Simulation summary

Formula	Space group	System	Theory	Remark	Result	experimental value
NbScO4	Cmcm, no. 63	-	r2SCAN meta-GGA	-	shear modulus 89 GPa; Young's modulus of elasticity 227 GPa	-
CrB-type NbB	Cmcm	-	phonons alone in r²SCAN, at 300 K	-	electron MFP at 300 K (r²SCAN, incl. SOC correction if any) 16.2 nm; ρ_ph(300 K) from r2SCAN with any SOC correction 9.69 μΩ-cm	-
MnCuSr2O3S	P4/nmm, no. 129	(102) face	r2SCAN meta-GGA	-	surface energy 0.79 J/m2	-
Ga2Sr3P4	C2/c, no. 15	bands: hse06, direction: fastest, kelvin: 600, field: 100, length: 50, height: 1.0	ensemble Monte Carlo (on r²SCAN's valleys corrected by HSE06, with an input set by hand)	with an input chosen by hand, with couplings borrowed from higher states	Monte Carlo electron mobility along the field at 600 K 56 cm2/V·s	-
Y3Gd5O12	I212121, no. 24	-	HSE06 hybrid DFT	-	calculated energy gap 5.30 eV	-
rhodonite (MnSiO3)	P-1	-	r²SCAN+U	-	density 3.74 g/cm3; E_hull (compound itself excluded from the hull) -4 meV per atom	density 3.62 g/cm³ (rhodonite, natural mineral, may contain Ca)
IrFe2	I4/mmm, no. 139	-	r2SCAN meta-GGA	-	shear modulus 103 GPa; Young's modulus of elasticity 268 GPa	-
β-Mg2Si	-	-	HSE06, on the structure from r²SCANh	-	ε_∞ (HSE06) 12.85	electronic permittivity 13.3